Computed values

* RbTlCl [Cmcm]: r²SCAN+rVV10 minimum principal-axis plasma energy ħω_p,min 0.03 eV, solar absorptance of a flat surface 46 %, plasmonic FOM (−Re ε/Im ε) at 633 nm 0.32, reflectance (633 nm) 50 %
* Ba1 Ir2 P2 [I4/mmm], wavelength: 633, thickness: 10: DFT (PBEsol) minimum principal-axis plasma energy ħω_p,min 4.31 eV, reflectance (633 nm) 44 %, plasmonic FOM (−Re ε/Im ε) at 633 nm 0.00, lightness L* 68, a* 6, CIELAB yellow-blue coordinate b* 5
* H4 Ir1 Li4 [I4/m]: r²SCAN+rVV10 minimum principal-axis plasma energy ħω_p,min 3.04 eV, solar absorptance of a flat surface 59 %, plasmonic FOM (−Re ε/Im ε) at 633 nm 0.33, reflectance (633 nm) 30 %, luminous transmittance in daylight (10 nm film) 92 %, polarization-dependent reflectance difference (633 nm) 74 points
* MgPd2Sn [Fm-3m]: r2SCAN meta-GGA minimum principal-axis plasma energy ħω_p,min 7.57 eV, solar absorptance of a flat surface 29 %, plasmonic FOM (−Re ε/Im ε) at 633 nm 2.34, reflectance (633 nm) 74 %, luminous transmittance in daylight (10 nm film) 74 %, polarization-dependent reflectance difference (633 nm) 0 points
* As2 Pd2 Sr1 [I4/mmm]: r2SCAN meta-GGA minimum principal-axis plasma energy ħω_p,min 4.37 eV, solar absorptance of a flat surface 48 %, plasmonic FOM (−Re ε/Im ε) at 633 nm 0.09, reflectance (633 nm) 51 %, luminous transmittance in daylight (10 nm film) 44 %, polarization-dependent reflectance difference (633 nm) 33 points
* LiAuSn [P63/mmc]: r2SCAN meta-GGA minimum principal-axis plasma energy ħω_p,min 5.64 eV
* Mg2Sb [F-43m]: r2SCAN meta-GGA minimum principal-axis plasma energy ħω_p,min 5.98 eV, solar absorptance of a flat surface 43 %, plasmonic FOM (−Re ε/Im ε) at 250 nm 1.16, reflectance (250 nm) 63 %, luminous transmittance in daylight (10 nm film) 20 %, polarization-dependent reflectance difference (250 nm) 0 points
* Li2In3 [P4/mmm], wavelength: 532, thickness: 10: DFT (PBEsol) minimum principal-axis plasma energy ħω_p,min 5.63 eV, second-highest principal plasma energy divided by the highest 1, reflectance (532 nm) 85 %, plasmonic FOM (−Re ε/Im ε) at 532 nm 2.21, lightness L* 94, a* 0.00
* Al2 Pt2 Th1 [I4/mmm], wavelength: 633, thickness: 10: DFT (PBE) minimum principal-axis plasma energy ħω_p,min 4.11 eV, reflectance (633 nm) 56 %, plasmonic FOM (−Re ε/Im ε) at 633 nm 0.41, lightness L* 74, a* 7, CIELAB yellow-blue coordinate b* 4
* Cu2 Pd1 [I4/mmm], wavelength: 850, thickness: 10: DFT (PBEsol) minimum principal-axis plasma energy ħω_p,min 6.44 eV, second-highest principal plasma energy divided by the highest 0.92, reflectance (850 nm) 73 %, plasmonic FOM (−Re ε/Im ε) at 850 nm 0.73, lightness L* 83, a* 0.00
* Cl1 F1 O1 W1 [Immm]: r²SCAN+rVV10 minimum principal-axis plasma energy ħω_p,min 0.23 eV, solar absorptance of a flat surface 57 %, plasmonic FOM (−Re ε/Im ε) at 633 nm 0.26, reflectance (633 nm) 53 %
* In2 Pd1 Sn2 [P4bm], wavelength: 532, thickness: 10: DFT (PBE) minimum principal-axis plasma energy ħω_p,min 5.63 eV, reflectance (532 nm) 77 %, plasmonic FOM (−Re ε/Im ε) at 532 nm 1.26, lightness L* 91, a* 0.00, CIELAB yellow-blue coordinate b* 2
* Ac1 Bi1 Te1 [P4/nmm]: r2SCAN meta-GGA minimum principal-axis plasma energy ħω_p,min 0.50 eV, solar absorptance of a flat surface 50 %, luminous transmittance in daylight (200 nm film) 4 %, second-highest principal plasma energy divided by the highest 1
* Bi4 K1 Li2 Na2 [I4mm]: r²SCAN+rVV10 minimum principal-axis plasma energy ħω_p,min 0.48 eV
* Au1 Ra1 [Pm-3m], wavelength: 633, thickness: 10: DFT (PBEsol) minimum principal-axis plasma energy ħω_p,min 5.57 eV, second-highest principal plasma energy divided by the highest 1, reflectance (633 nm) 48 %, plasmonic FOM (−Re ε/Im ε) at 633 nm 0.21, lightness L* 72, a* 1
* Ca4Pt3 [P4/mmm], wavelength: 633, thickness: 10: DFT (PBEsol) minimum principal-axis plasma energy ħω_p,min 2.38 eV, reflectance (633 nm) 72 %, plasmonic FOM (−Re ε/Im ε) at 633 nm 1.14, lightness L* 85, a* -4, CIELAB yellow-blue coordinate b* 24
* LaPtP [P63/mmc], wavelength: 633, thickness: 10: r2SCAN meta-GGA minimum principal-axis plasma energy ħω_p,min 1.81 eV, reflectance (633 nm) 36 %, plasmonic FOM (−Re ε/Im ε) at 633 nm 0.00, lightness L* 67, a* -2, CIELAB yellow-blue coordinate b* 1
* Ir2 K1 Sb2 [I4/mmm]: r²SCAN+rVV10 minimum principal-axis plasma energy ħω_p,min 2.27 eV, solar absorptance of a flat surface 58 %, second-highest principal plasma energy divided by the highest 1, mean absorption cross section per unit volume of a small sphere in water at wavelengths from 400 to 700 nm 16.4 μm² per μm³
* Ca1 O2 Sc1 [I41/amd]: r2SCAN meta-GGA minimum principal-axis plasma energy ħω_p,min 4.45 eV, solar absorptance of a flat surface 28 %, plasmonic FOM (−Re ε/Im ε) at 633 nm 4.39, reflectance (633 nm) 85 %, luminous transmittance in daylight (10 nm film) 90 %, polarization-dependent reflectance difference (633 nm) 9 points
* Cl2 H4 Y3 [P-3m1], wavelength: 633, thickness: 10: DFT (PBE) minimum principal-axis plasma energy ħω_p,min 0.13 eV, reflectance (633 nm) 39 %, plasmonic FOM (−Re ε/Im ε) at 633 nm 0.06, lightness L* 64, a* 4, CIELAB yellow-blue coordinate b* 5
* In1 Mg3 Pd3 Sb2 [P3m1]: r2SCAN meta-GGA minimum principal-axis plasma energy ħω_p,min 2.94 eV, solar absorptance of a flat surface 32 %, plasmonic FOM (−Re ε/Im ε) at 633 nm 2.00, reflectance (633 nm) 77 %, luminous transmittance in daylight (10 nm film) 65 %, polarization-dependent reflectance difference (633 nm) 3 points
* C1 Ga2 Ti2 [P63/mmc], wavelength: 532, thickness: 10: DFT (PBEsol) minimum principal-axis plasma energy ħω_p,min 1.40 eV, reflectance (532 nm) 56 %, plasmonic FOM (−Re ε/Im ε) at 532 nm 0.02, lightness L* 79, a* -1, CIELAB yellow-blue coordinate b* 3
* Au1 In1 Mg1 [F-43m]: r2SCAN meta-GGA minimum principal-axis plasma energy ħω_p,min 7.63 eV, solar absorptance of a flat surface 21 %, plasmonic FOM (−Re ε/Im ε) at 633 nm 3.08, reflectance (633 nm) 87 %, luminous transmittance in daylight (10 nm film) 53 %
* CsCl-type CuBe: r²SCAN+rVV10 minimum principal-axis plasma energy ħω_p,min 9.75 eV, solar absorptance of a flat surface 9 %, plasmonic FOM (−Re ε/Im ε) at 532 nm 11.46, reflectance (532 nm) 95 %, luminous transmittance in daylight (10 nm film) 57 %, polarization-dependent reflectance difference (532 nm) 0 points
* yttrium monotelluride [Pm-3m], wavelength: 532, thickness: 10: DFT (PBEsol) minimum principal-axis plasma energy ħω_p,min 4.31 eV, reflectance (532 nm) 35 %, plasmonic FOM (−Re ε/Im ε) at 532 nm 0.00, lightness L* 65, a* -1, CIELAB yellow-blue coordinate b* -2
* N3 Sc2 Ti1 [P-3m1], wavelength: 633, thickness: 10: DFT (PBEsol) minimum principal-axis plasma energy ħω_p,min 3.23 eV, second-highest principal plasma energy divided by the highest 1, reflectance (633 nm) 26 %, plasmonic FOM (−Re ε/Im ε) at 633 nm 0.00, lightness L* 55, a* 6
* Ac1 Au2 [P6/mmm], wavelength: 633, thickness: 10: DFT (PBE) minimum principal-axis plasma energy ħω_p,min 4.23 eV, optical transmission window width above the lowest-energy plasmon 0.00 eV, reflectance (633 nm) 76 %, plasmonic FOM (−Re ε/Im ε) at 633 nm 1.53, lightness L* 87, a* -8
* CaGaSn [P63/mmc], wavelength: 300, thickness: 10: DFT (PBEsol) minimum principal-axis plasma energy ħω_p,min 1.88 eV, reflectance (300 nm) 59 %, plasmonic FOM (−Re ε/Im ε) at 300 nm 0.66, lightness L* 83, a* 0.00, CIELAB yellow-blue coordinate b* 2
* Be1 Pd1 Si1 [F-43m], wavelength: 532, thickness: 10: DFT (PBEsol) minimum principal-axis plasma energy ħω_p,min 8.70 eV, second-highest principal plasma energy divided by the highest 1, optical transmission window width above the lowest-energy plasmon 0.00 eV, reflectance (532 nm) 87 %, plasmonic FOM (−Re ε/Im ε) at 532 nm 4.23, lightness L* 95
* YRu2P2 [I4/mmm], wavelength: 633, thickness: 10: DFT (PBEsol) minimum principal-axis plasma energy ħω_p,min 3.78 eV, reflectance (633 nm) 49 %, plasmonic FOM (−Re ε/Im ε) at 633 nm 0.00, lightness L* 73, a* 2, CIELAB yellow-blue coordinate b* 4
* Li5 P2 Pt2 [R-3m], wavelength: 633, thickness: 10: r2SCAN meta-GGA minimum principal-axis plasma energy ħω_p,min 0.76 eV, reflectance (633 nm) 52 %, plasmonic FOM (−Re ε/Im ε) at 633 nm 0.22, lightness L* 77, a* -5, CIELAB yellow-blue coordinate b* 16
* Li2 Mg1 Sn3 [P-3m1]: r2SCAN meta-GGA minimum principal-axis plasma energy ħω_p,min 9.17 eV, solar absorptance of a flat surface 10 %, plasmonic FOM (−Re ε/Im ε) at 633 nm 6.57, reflectance (633 nm) 94 %, luminous transmittance in daylight (10 nm film) 44 %, polarization-dependent reflectance difference (633 nm) 1 points